DFT results

H2O/porous graphene (one molecule, free-standing sheet, fused two-ring C10 unit removed, 8 rim atoms with one H each), at the transition state for passing through by r2SCAN+rVV10 -> highest harmonic vibrational frequency of the guest (sheet fixed) 3885 cm⁻¹, 2nd highest harmonic vibrational frequency of the guest (sheet fixed) 3774 cm⁻¹, 3rd highest guest harmonic frequency in the rigid-membrane approximation 1601 cm⁻¹, guest harmonic frequency ω (4th highest mode, fixed sheet) 307 cm⁻¹, guest harmonic frequency ω (5th highest mode, fixed sheet) 211 cm⁻¹, guest harmonic frequency ω (6th highest mode, fixed sheet) 184 cm⁻¹